Calculated properties

Crystal, Symmetry, Theory, Result
Cl6 Ta1 Tl2, "C2/m, #12", r2SCAN+rVV10, electron mass (at 3° from a) 1.4 m_e; electron mass (along b) 3.6 m_e; electron mass (at 3° from the normal to the ab plane) 8.2 m_e
Ca1 In2 La1, "I4/mmm, #139", DFT-r2SCAN, colour CIELAB (L*) 79; colour CIELAB (a*) 2; colour CIELAB (b*) 4; colour CIELAB (C*) 4